Computed values

We ran r2SCAN+rVV10 on Ti2SSeTe2 (space group P3m1) (-1.2% biaxial strain in the (0001) plane) and found that its a-axis lattice constant is 3.573 Å, its lattice parameter c is 12.94 Å, its ρ is 5.364 g/cm^3, its mean distance to the closest neighbouring atom is 2.566 Å, its minimum first-shell distance around S is 2.399 Å and its first-shell S bond distance (max.) is 2.399 Å. When TiTeSe2S2 (space group P-1) ((100)-plane biaxial strain: +3.6%) is calculated with r2SCAN+D3(BJ), the a-axis lattice constant is 7.018 Å, the cell parameter along the b axis is 7.319 Å, the lattice parameter c is 7.569 Å, the ρ is 4.417 g/cm^3, the mean distance to the closest neighbouring atom is 2.534 Å and the minimum first-shell distance around S is 2.442 Å. We ran DFT (PBEsol) on Hf2Ru (space group P-3m1) and found that its a-axis lattice constant is 4.675 Å, its lattice parameter c is 5.650 Å, its ρ is 14.23 g/cm^3 and its mean distance to the closest neighbouring atom is 2.771 Å. We ran DFT (PBEsol) on MoRh2Cu (space group I4/mmm) and found that its a-axis lattice constant is 3.833 Å, its lattice parameter c is 7.296 Å, its ρ is 11.32 g/cm^3 and its mean distance to the closest neighbouring atom is 2.646 Å. We ran r2SCAN meta-GGA on ScIrCoIn (space group I-4m2) and found that its a-axis lattice constant is 4.464 Å, its lattice parameter c is 6.309 Å, its ρ is 10.85 g/cm^3, its mean distance to the closest neighbouring atom is 2.733 Å and its average bond length from In to its 8 closest atoms is 2.733 Å. When GePTe3 (space group R-3) ((0001)-plane biaxial strain: +3%) is calculated with rVV10, the a-axis lattice constant is 7.299 Å, the ρ is 5.088 g/cm^3, the mean distance to the closest neighbouring atom is 2.642 Å and the perpendicular strain ε⊥ along the (0001) normal is -3.124 %. We ran DFT (PBEsol) on ScInS2 (space group R-3m) and found that its a-axis lattice constant is 3.693 Å, its lattice parameter c is 21.96 Å, its ρ is 4.301 g/cm^3 and its mean distance to the closest neighbouring atom is 2.699 Å. When Al2Ga2SbAs3 (space group Pmm2) (+0.75% biaxial strain in the (001) plane) is calculated with HSE06 hybrid DFT, the a-axis lattice constant is 4.137 Å, the cell parameter along the b axis is 4.138 Å, the lattice parameter c is 11.50 Å, the ρ is 4.554 g/cm^3, the mean distance to the closest neighbouring atom is 2.502 Å and the minimum first-shell distance around Sb is 2.611 Å. We ran DFT (PBEsol) on inverse Heusler Mn2FeGa (space group F-43m) (remark: doubtful) and found that its a-axis lattice constant is 5.670 Å, its ρ is 8.578 g/cm^3 and its mean distance to the closest neighbouring atom is 2.455 Å. We ran r2SCAN+D3(BJ) on ZrPtS3Te (space group P3m1) ((0001)-plane biaxial strain: -1%) and found that its a-axis lattice constant is 3.682 Å, its lattice parameter c is 11.55 Å, its ρ is 6.248 g/cm^3, its mean distance to the closest neighbouring atom is 2.534 Å, its minimum first-shell distance around Pt is 2.457 Å and its first-shell Pt bond distance (max.) is 2.598 Å. When CdHg3ZnSe5 (space group Imm2) (under 2 GPa) is calculated with r2SCAN meta-GGA, the a-axis lattice constant is 4.224 Å, the cell parameter along the b axis is 4.224 Å, the lattice parameter c is 30.23 Å, the ρ is 7.231 g/cm^3 and the mean distance to the closest neighbouring atom is 2.578 Å. When Al2InGa2As5 (space group Cm) ((010)-plane biaxial strain: +1.2%) is calculated with HSE06 hybrid DFT, the a-axis lattice constant is 21.45 Å, the cell parameter along the b axis is 4.047 Å, the lattice parameter c is 5.835 Å, the ρ is 4.653 g/cm^3, the mean distance to the closest neighbouring atom is 2.492 Å and the minimum first-shell distance around In is 2.610 Å. When ordered Sn0.125Si0.875 (space group Cm) ((001)-plane biaxial strain: +0.8%) is calculated with HSE06 hybrid DFT, the a-axis lattice constant is 13.18 Å, the cell parameter along the b axis is 3.970 Å, the lattice parameter c is 6.809 Å, the ρ is 2.988 g/cm^3, the mean distance to the closest neighbouring atom is 2.382 Å and the minimum first-shell distance around Sn is 2.529 Å. We ran r2SCAN meta-GGA on NaMgAs (space group F-43m) and found that its a-axis lattice constant is 6.486 Å, its ρ is 2.975 g/cm^3 and its mean distance to the closest neighbouring atom is 2.808 Å. We ran r2SCAN meta-GGA on ZnIn2GeO6 (space group R3) and found that its a-axis lattice constant is 5.273 Å, its lattice parameter c is 13.94 Å, its ρ is 6.882 g/cm^3 and its mean distance to the closest neighbouring atom is 1.964 Å. When As2SSe2 (space group R-3m) (-1.5% biaxial strain in the (0001) plane) is calculated with rev-vdW-DF2, the a-axis lattice constant is 3.695 Å, the lattice parameter c is 27.90 Å, the ρ is 5.132 g/cm^3, the mean distance to the closest neighbouring atom is 2.633 Å, the minimum first-shell distance around Se is 2.615 Å and the first-shell Se bond distance (max.) is 2.615 Å.